Simulation summary

Q: What does r2SCAN+rVV10//rev-vdW-DF2 give for NiCl2 adsorbed on Al-terminated Ni2Al3(10-11) (remark: the same calculation in rev-vdW-DF2 missed its lab check on binding energies)?
A: The harmonic Gibbs free energy of adsorption at 10 Pa and 200 °C is -4.08 eV, the harmonic Gibbs free energy of adsorption at 10 Pa and 300 °C is -3.82 eV and the harmonic Gibbs free energy of adsorption at 10 Pa and 400 °C is -3.56 eV.